Calculations on the (100) surface plane of Rb<sub>2</sub>BiNbO<sub>6</sub> [Fm-3m] with r2SCAN meta-GGA (remark: may be polar) yield a specific surface energy of 0.68 J m-2.
With r²SCAN+rVV10, we obtain for the (010) surface plane of Mg<sub>2</sub>HgSe<sub>3</sub> [Cc] a VBM depth below vacuum of 6.32 eV.
Calculations on Na3PO4 [Pmn21] with HSE06 hybrid DFT yield a calculated band gap of 5.78 eV.
Calculations on Ca2Ge3Cl2F12 [P1] with HSE06 hybrid DFT yield a calculated E<sub>g</sub>^dir of 5.50 eV.
Calculations on orthorhombic silver niobate [Pbcm] with r²SCAN+rVV10 yield a shear modulus μ of 51 GPa and a Young's modulus of 137 GPa.
With r²SCAN+U, we obtain for Li<sub>2</sub>CrW<sub>2</sub>O<sub>8</sub> [P-1] a K<sub>0</sub> of 123 GPa.
Calculations on CaSb<sub>2</sub>O<sub>4</sub> [C2/m] with HSE06 hybrid DFT yield a calculated band gap of 3.74 eV.
With r2SCAN meta-GGA, we obtain for the (010) surface of Ta2WRe [Cmmm] a specific surface energy of 2.99 J m-2.
Calculations on the (10-10) surface plane of Ta<sub>2</sub>V<sub>3</sub>Si [P6<sub>3</sub>/mmc] with r2SCAN meta-GGA yield a work function of 4.39 eV.
With HSE06 hybrid DFT, we obtain for MoB2O6 [C2] an optical dielectric constant of 2.34, a frequency of the lowest Γ-point optical mode of 26 1/cm and a highest optical phonon frequency for q → 0 including the nonanalytic term of 1496 1/cm.
Calculations on Sr<sub>2</sub>TeF<sub>2</sub> [I4/mmm] with r2SCAN meta-GGA yield an electron density-of-states effective mass of 1.65 m_e, a valence-band DOS effective mass of 5.23 m_e, a closest approach in energy of the next band to the lowest conduction band in the vicinity of the CBM of 0.58 eV, an electron effective mass in the lightest direction of 0.87 m_e, a largest principal value of the conduction-band effective mass tensor of 3.25 m_e and a splitting between the spin-up and spin-down conduction band minima of 0.00 eV.
With r2SCAN meta-GGA, we obtain for Sr<sub>2</sub>MgSbO<sub>6</sub> [Fm-3m] a shear modulus μ of 70 GPa and a Young's modulus of 179 GPa.
With r2SCAN meta-GGA, we obtain for Ti<sub>2</sub>TaRe<sub>3</sub> [Cmmm] a calculated band gap of 0.00 eV.
Calculations on AlSi<sub>3</sub>C<sub>3</sub>N [R3m] with HSE06 hybrid DFT yield a formation energy from the elements of -0.55 eV per atom.
With r²SCAN+rVV10, we obtain for the (100) surface plane of SrWO<sub>4</sub> (strontium tungstate) [I4<sub>1</sub>/amd] a specific surface energy of 0.48 J m-2.
With isotropic Eliashberg theory in r²SCAN, we obtain for NbO (niobium monoxide) [Pm-3m] a superconducting critical temperature T<sub>c</sub> from the isotropic Eliashberg equations of 2.4 K. Experiment gives it a superconducting temperature of 1.25 K (NaCl type, highest for the substance).
Calculations on Ti<sub>2</sub>CoRu<sub>2</sub>IrAl<sub>2</sub> [R3m] with r2SCAN meta-GGA yield a total magnetic moment per atom of 0.00 Bohr magnetons per atom.
With r²SCAN+rVV10, harmonic, we obtain for LiCuIn<sub>2</sub>Te<sub>4</sub> [I-42m] (element: Cu) an RMS displacement of Cu along one axis at 298 K (r2SCAN+rVV10) of 0.147 Å.
Calculations on TlGaAl<sub>2</sub>As<sub>4</sub> [I-4] with r²SCAN+rVV10 yield a total magnetic moment per atom of 0.00 Bohr magnetons per atom.
Calculations on LaSiBO<sub>5</sub> [Pc] with HSE06 hybrid DFT yield a formation energy from the elements of -3.02 eV per atom.
Calculations on Cs2Cd2InAlTe6 [C2/c] with HSE06 hybrid DFT yield a total magnetic moment per atom of 0.00 Bohr magnetons per atom.
With r²SCAN+rVV10, we obtain for K<sub>2</sub>OsO<sub>4</sub> (potassium osmate) [Pbam] a K<sub>0</sub> of 68 GPa.
With r²SCAN+rVV10, we obtain for Rb<sub>6</sub>SiH<sub>3</sub>I<sub>5</sub> [P3m1] a crystal density of 3.33 g/cm3, a decomposition energy (negative if stable) of 26 meV atom⁻¹ and a cohesive energy of the solid of 2.80 eV per atom.
With r2SCAN meta-GGA, we obtain for La<sub>3</sub>Ni<sub>2</sub>B<sub>2</sub>N<sub>3</sub> [I4/mmm] a formation energy from the elements of -1.15 eV per atom.